- La6LuSc intermetallic (Pmm2), 2:2 superlattice: DFT (r2SCAN) average nearest-neighbor distance around Lu (CN = 12) 3.676 Å